First-principles data

bare Rh(111) slab, surface Rh atom (bonded to 9 Rh, and to Cl and W of the adsorbate; 0.1 Å above the adsorbate-free surface's top heavy atom; one of 2 alike) beside the adsorbed product of the step WCl5 → WCl4* + Cl*, at a coverage of 1.01/nm²
functional: RPBE ΔSCF on r²SCAN+rVV10 geometries
remark: its lab check passed, but had no case like this; the product may have lower forms
E_B(Rh 3d5/2) (E_F = 0, calibrated to one experimental line): 306.99 eV
E_B(Rh 3d5/2) − E_B(substrate Rh 3d5/2): -0.23 eV

beta-Ga₂O₃, substitutional zinc on the gallium site neighboring an oxygen vacancy defect, lowest-energy structure taken separately for each charge
functional: DD-r²SCAN
remark: not checked against measurements
lowest principal elastic dipole moment at charge -1 and E_F = E_v (positive sign: defect expands the lattice): -6.1 eV
middle eigenvalue of the elastic dipole tensor, charge state -1, E_F at the valence band maximum (positive for lattice expansion): 1.1 eV
largest eigenvalue of the defect force-dipole tensor at charge -1, with the Fermi level at the valence band edge (positive when the defect expands the lattice): 2.9 eV

aqueous Si-F bond hydrolysis in the halogen-etched Si model cluster Si(SiH₃)₃-F, microsolvated by 4 additional waters, in pure water, associative channel
functional: LC-ωPBE-D3(BJ)/SMD//B3LYP-D4
remark: this method missed its lab check
Gibbs free energy of the reactant complex relative to the separated reactants at 25 °C: 23.1 kJ mol⁻¹
ΔG of the first intermediate (adduct) vs. separated reactants at 25 °C: 31.2 kJ mol⁻¹
free energy of intermediate 2 (an adduct) with respect to the isolated reactants at 25 °C: 72.3 kJ mol⁻¹
ΔG_PC relative to isolated reactants (T = 25 °C): 30.2 kJ mol⁻¹

SiO₂(101) (α-cristobalite, 4.9 single silanols/nm²), band of the symmetric Ge-O stretch of OH bonded to Ge (one mode per cell) at the reacting site before the step Ge-O-H* + HfCl4 → Ge-O-HfCl3* + HCl (earlier: GeCl4 binds at O-H and loses Cl as HCl, then H2O replaces the grafted group's Cl with OH, releasing HCl (three times)), 1.6 nm² per periodic cell
functional: rev-vdW-DF2
average interatomic distance in the bonds that stretch: 1.781 angstrom

one Ag adatom on the Pt(111) surface biaxially compressed by 3%
functional: transition-state theory on r²SCAN+rVV10
remark: not checked against measurements; the program warned about an electronic state; only a scale, as the barrier is under 3 kT
jump rate per path along the easiest diffusion direction at 100 °C: 7.4e+10 s⁻¹
jump rate per path along the easiest diffusion direction at 250 °C: 1.7e+11 s⁻¹
jump rate per path along the easiest diffusion direction at 400 °C: 2.7e+11 s⁻¹

aqueous cleavage of the Ti-N bond of Ti(OH)3-NHTi(OH)3 (a cluster model of the oxidised surface of a nitride of Ti) by two HF, 3 more waters included explicitly, 1 mol dm⁻³ etchant with its components already associated, metal first takes up the new ligand
functional: r²SCAN-D4/SMD//B3LYP-D4
remark: this method missed its lab check; the metal has fewer neighbors than in many solids, so may react far more easily than its film; the metal may hold too few waters; ωB97M-V's barriers on metals are below measured ones; forms with a further bridge, which can be much lower, were left out
overall free-energy barrier ΔG‡ (25 °C, largest climb from the reactants or any earlier minimum): 31.8 kJ mol⁻¹
lg(k/s⁻¹) per bond from Eyring theory at 25 °C and c(preassociated etchant) = 1 mol/L: 7.2

WOF₄(gas) + 3 H₂(gas) → W(solid) + H₂O(gas) + 4 HF(gas)
functional: r²SCAN+rVV10//rev-vdW-DF2
remark: this method missed its lab check, putting depositions too far uphill
reaction energy (electronic): 2.08 eV
thermodynamic driving force as ΔG of reaction at 200 °C, each gas at 1 bar: 1.66 eV
thermodynamic driving force as ΔG of reaction at 300 °C, each gas at 1 bar: 1.49 eV
thermodynamic driving force as ΔG of reaction at 400 °C, each gas at 1 bar: 1.32 eV

SiH₃ adsorbed on a Ru(0001) slab already carrying 3.1 Me-amd per nm², 1.59 nm² cell, Me-amd: N,N'-dimethylacetamidinate
functional: r²SCAN+rVV10//rev-vdW-DF2
remark: the same calculation in rev-vdW-DF2 missed its lab check on clean surfaces; the clean surface's cell may differ in width
ΔΔE_ads vs. clean surface (positive = weaker binding): 0.65 eV

clean Al-adatom AlN(0001)-(2×2) surface, reaction AlCl3(g) → AlCl2* + Cl* (dissociative adsorption; AlCl2 goes to the Al adatom and Cl to the Al rest atom) at an adatom and the nearest rest atom (bare Al and bare Al), in-plane supercell area 1.00 nm²
functional: RPBE//r²SCAN+rVV10
remark: not checked against measurements; one fragment hasn't reached its own site; other bonds change too
ΔE_rxn from the separated reactants to the product: -1.98 eV

SiF₃-SiH₂CH₃ + HF₂⁻ in water, Si-Si bond cleavage (cluster model of C-doped silicon), 3 added explicit waters, c(etchant) = 1 mol/L, along the associative path
functional: PBE0-D3(BJ)/SMD//B3LYP-D4
remark: this method missed its lab check
overall free-energy barrier ΔG‡ (25 °C, largest climb from the reactants or any earlier minimum): 88.9 kJ mol⁻¹
common logarithm of the transition-state theory (TST) rate per bond per second in 1 molar etchant at 25 °C: -2.8

A-La₂O₃, substitutional germanium on the lanthanum site, charge -2, spin 1/2, about C1 symmetry, nucleus: O with 3 La at 2.24 to 2.33 Å, 2.66 Å from the atom with the most spin
functional: DD-PBE0 on HSE06 geometries
remark: this charge is never the stable one
¹⁷O A_iso: -8.55 MHz
¹⁷O dipolar hyperfine coupling T (A∥ = a_iso + 2T): -5.72 MHz
¹⁷O NQCC: -1.33 MHz
spin density integrated over the atom's Voronoi cell: 0.050 electrons

MgZn3Se4 (P-43m), interstitial Pt, an ordered alloy
functional: DD-RSH-CAM
distance between Pt and its nearest neighbor Se in the +2 charge state: 2.56 angstrom
distance between Pt and its nearest neighbor Se in the +1 charge state: 2.34 angstrom
distance between Pt and its nearest neighbor Zn in the 0 charge state: 2.36 angstrom

bare α-Al2O3(1-102), ordered monolayer of the thiol C10H5F17S (R-SH → RS* + H*, R = 1H,1H,2H,2H-perfluorodecyl, H* on a surface anion), 3.08 molecules per nm², 3 per cell
functional: BEEF-vdW on rev-vdW-DF2 geometries
remark: this kind of calculation missed its lab check; such changes were mostly too negative
Φ_coated − Φ_uncoated (step in E_vac at zero band bending): 1.24 eV

amorphous In-Ga-Zn-O (In:Ga:Zn = 3:1:1), O atom (neighbours Ga at 1.82 Å (which has 5 O), Ga at 1.85 Å (4 O), In at 2.47 Å (6 O); 2.35 Å from the defect) at an O vacancy with one H 2.8 Å away (charge -1; as H on metal; the missing O was bonded to 3 In; the metals nearest to the vacant site are In at 1.6 Å, In at 1.8 Å, In at 2.3 Å, In at 3.2 Å and Ga at 3.6 Å)
functional: r²SCAN
remark: not checked against measurements; a learned potential made the glass; it may ionize in a larger cell; metals trap two of the electrons, and in HSE06 such forms are almost never as stable as charge +1; without the cell's charged background, about 0.2 eV higher per unit of positive charge; with the core hole its sign may differ
initial-state chemical shift of the O 1s binding energy from its mean in the defect-free film: -0.29 eV
defect-induced initial-state shift in the O 1s binding energy of the same atom: -0.65 eV

displacement of H₂O from neutral [SnCl₂(H₂O)] by Cl⁻ in water to give the [SnCl₃]⁻ anion
functional: ωB97M-V/C-PCM//B3LYP-D4 with no outer waters
remark: the same calculation in ωB97M-V/SMD missed its lab check
log10 of the stability constant at 25 °C: 7.9

pristine In₀.₅Ga₀.₅As(110), surface Ga atom (bonded to 3 As, and to O of the adsorbate; 0.6 Å below the adsorbate-free surface's top heavy atom) beside intact adsorbed H2O, at a coverage of 0.69/nm²
functional: r²SCAN ΔSCF on r²SCAN+rVV10 geometries
remark: its lab check passed, but had no case like this; the alloy is an ordered stand-in
E_B(Ga 2p3/2) − E_B(substrate Ga 2p3/2): 0.17 eV
Ga 2p3/2 XPS shift due to initial-state effects, measured from the substrate's own peak: -0.15 eV
relaxation contribution to the Ga 2p3/2 chemical shift with respect to the substrate peak: 0.32 eV

zincblende AlP (F4̄3m), palladium in an interstitial position
functional: HSE
remark: a lower state may be missing; less sure for a partly filled d or f shell; this method missed its lab check
ε(+/0) − E_v: 0.17 eV
E_c − ε(+/0): 2.11 eV

cubic ordered Mg₀.₇₅Cd₀.₂₅Te (P4̄3m), substitutional carbon on the magnesium site, alloy with an ordered atomic arrangement
functional: r²SCAN+rVV10 with HSE06 band edges
remark: a charge may not be stable
lowest charge state that is stable: -3 e

near-interface V_O–H defect in the m-HfO₂(001)/a-SiO₂ stack, at a depth of 1.5 Å in monoclinic HfO₂ from interface 1
functional: HSE
remark: one site in one model; a metastable level; the defect moves or rebonds away from this site; includes a wider rearrangement of the stack; this method missed its lab check
Fermi level above the monoclinic HfO₂ VBM at which charge states 0 and -1 have equal formation energy: 4.49 eV

c-BN, substitutional sulfur on the nitrogen site neighboring hydrogen in an interstitial position, charge +1, spin 1/2, about Cs symmetry, nucleus: N with 4 B at 1.53 to 1.57 Å, 3.6 Å from the atom with the most spin, mean of 2 alike
functional: HSE
remark: this charge is never the stable one
¹⁴N A-tensor eigenvalue of smallest magnitude: 6.71 MHz
¹⁴N principal hyperfine coupling constant (middle by magnitude): 6.74 MHz
largest-magnitude principal value of the ¹⁴N hyperfine tensor: 8.29 MHz
part of the ¹⁴N hyperfine constant a_iso due to core-electron spin polarization: -0.31 MHz

wurtzite ZnO (P63mc), Ru on Zn's site, net spin 5 μB at charge +1 and 4 μB at charge 0
functional: HISS
mass-weighted lattice relaxation ΔQ between the +1 and 0 charge states: 1.43 amu^½ Å
peak atomic displacement for the +1/0 charge-state pair: 0.12 angstrom

amorphous Ga-Zn mixed oxide with a molar Ga-to-Zn ratio of 5:1, O atom (neighbours Ga at 1.82 Å (which has 4 O), Zn at 1.91 Å (4 O), Ga at 1.92 Å (5 O)), pristine, quenched model 4
functional: r²SCAN ΔSCF
remark: not checked against measurements; a learned potential made the glass
E_B(O 1s) − ⟨E_B(O 1s, defect-free film)⟩: -0.43 eV

the reaction Al(CH3CH(CH2)CH3)(iPr-amd)* → Al(iPr-amd)* + CH3CH(CH2)CH3* on Al/Cu-terminated η2-CuAl(001) (axes b < c < a), iPr-amd: N,N'-diisopropylacetamidinate
functional: harmonic transition-state theory on rev-vdW-DF2
remark: this method missed its lab check on barriers
200 °C forward rate constant, log10(k/s⁻¹): 6.3
300 °C forward rate constant, log10(k/s⁻¹): 8.0
400 °C forward rate constant, log10(k/s⁻¹): 9.2
log10 of the reverse rate constant in s⁻¹ at 300 °C, per site at unit coverages: 9.9

H-terminated Si(100)-(2×1) (one H per dimer atom), band of the antisymmetric C-H stretch of CH3 bonded to C (12 modes per cell) at the reacting site after the step Si-H* + Mo(NtBu)2(NMe2)2 → Si-Mo(NtBu)2(NMe2)* + HNMe2, 1.2 nm² per periodic cell
functional: rev-vdW-DF2
remark: the product may have lower forms
average interatomic distance in the bonds that stretch: 1.101 angstrom

heavily doped AlSb (F-43m) with 1.56% substitution of Al by Mg ([Mg] = 2.7×10²⁰ cm⁻³), periodically arranged neutral impurities, cell dimensions from r2SCAN+rVV10 for the undoped crystal, no spin-orbit interaction
functional: r²SCAN
remark: the same calculation in HSE06 missed its lab check
optical effective mass m*_opt (undoped host, rigid bands, same hole concentration): 0.400 m₀
unscreened ħω_p (undoped host, rigid bands, same hole concentration): 0.960 eV

the reaction CO2* → CO* + O* on Ir(111) precovered with 7.8 CO per nm², 1.03 nm² cell
functional: harmonic transition-state theory on rev-vdW-DF2
remark: this method missed its lab check on clean surfaces' barriers; the layer rearranges into a higher form than its reference, and a lower one may exist
200 °C forward rate constant, log10(k/s⁻¹): 1.4
300 °C forward rate constant, log10(k/s⁻¹): 3.1
400 °C forward rate constant, log10(k/s⁻¹): 4.3
log10 of the reverse rate constant in s⁻¹ at 300 °C, per site at unit coverages: 4.2
log10 of the reactive sticking coefficient at 300 °C, neglecting site blocking by the layer: -10.2

amorphous In-Ga mixed oxide with a molar In-to-Ga ratio of 1:5, Ga atom (neighbours O at 1.88, 1.91, 1.94, 1.95 and 2.04 Å; nearest metal Ga at 3.13 Å), pristine, quenched model 3
functional: HSE06 ΔSCF on r²SCAN geometries
remark: not checked against measurements; a learned potential made the glass
E_B(Ga 2p) − ⟨E_B(Ga 2p, defect-free film)⟩: 0.00 eV

HF₂⁻ attack on a Si(OSiH₃)F₂-OSiH₃ cluster representing SiO₂ with Si–O bond rupture in aqueous medium, 1 extra explicit H2O, etchant concentration 1 mol/L, stepwise via adduct
functional: ωB97M-V/SMD//B3LYP-D4
remark: this method missed its lab check; with so few waters the barrier may be far off
gas-phase electronic energy component of the Gibbs free energy of activation at 25 °C: 57.4 kJ mol⁻¹
continuum solvation term of the activation Gibbs energy ΔG‡ at 25 °C: -25.0 kJ mol⁻¹
ΔZPE‡ at 25 °C: -3.8 kJ mol⁻¹
thermal enthalpy term in the activation free energy at 25 °C: -4.8 kJ mol⁻¹
entropy correction (-TΔS) to the Gibbs activation energy at 25 °C: 12.6 kJ mol⁻¹

cubic Nb₃Al (Pm3̄n), free-standing 1.01 nm thick (110) film, 11-atomic-layer slab, both surfaces Nb-terminated, unrelaxed spacing of 0.92 Å to the subsurface Al layer, T = 300 K, transport along [001]
functional: RPBE on rescaled r²SCAN geometries
remark: not checked against measurements; functionals differ widely on its moments
ballistic conductance divided by width (G_b/W): 7.01 G₀/nm
ballistic Landauer conductance per cross-sectional area G/A: 0.532 ×10¹⁵ S/m²
ballistic conductance per unit area relative to bulk: 0.554
bulk-normalized conductivity (CRTA, same τ as bulk): 0.368

non-crystalline As₂Se₃, reaction Se-Se + H2 → Se-H + H-Se of one molecule with one Se-Se bond, at one 2.36 Å bond picked as typical, with the attacked Se bonded to 1 Se and 1 As, and the leaving Se to 1 Se and 1 As at an angle of 108° to the bond, at the transition state
functional: r²SCAN+rVV10
remark: a learned potential made the glass; other bonds change too
imaginary normal-mode frequency with the remainder of the glass matrix immobilized: 223 cm^-1
Se(attacked)–Se(leaving) distance: 4.08 angstrom
Se–H attack distance (target atom to the attacking atom of the molecule): 2.04 angstrom
d(H_attacking–H_transferred): 0.83 angstrom
leaving Se–transferred H separation: 1.96 angstrom

2nd intermediate of water cleaving the Si–O bond of Si(OSiH₃)(OH)₂–OSiH₃ (cluster model, SiO₂) in aqueous solution, 6 further explicit waters, in pure water, associative path; at this point: adduct
functional: B3LYP-D4/C-PCM
interatomic distance r(Si-O) for the bond to the departing group: 1.959 angstrom

amorphous In-Zn mixed oxide with a molar In-to-Zn ratio of 1:3, In atom (bonded to 5 O at 2.09 to 2.31 Å), pristine, quenched model 6
functional: r²SCAN
remark: such values missed their lab check, which had only other elements; a learned potential made the glass
C_Q (e²qQ/h) of ¹¹⁵In: -184 MHz
EFG asymmetry parameter η: 0.89